Crystal; System; Functional; Remark; Harmonic vibrational frequency [cm-1]
otherwise hydrogen-covered silicon (110) face; "band of the bend of SiH bonded to three Si (the lower in wavenumber of 2 such; one mode per cell) at the reacting site after the step Si2H5* → SiH* + SiH4(g) (at two bonded surface atoms (Si-Si2H5 and Si-H)), 1.3 nm² cell"; rev-vdW-DF2; the product may have lower forms; 583
amorphous SiO2 with a surface OH density of 4.1 nm⁻²; "band of the Si-O stretch of OH bonded to Si (mixed with the motion of the slab's own bonds; bend of OH bonded to Si; the higher in wavenumber of 2 such; one mode per cell) at the reacting site after the step O-H* + O-SiH3* → (O)2SiH2* + H2 (earlier: SiH3(NiPr2) binds at O-H and loses NiPr2 as HNiPr2), 1.5 nm² cell"; DFT (PBEsol); "such values missed their lab check in r2SCAN+rVV10; one small patch, and a learned potential made the glass; the product may have lower forms"; 1009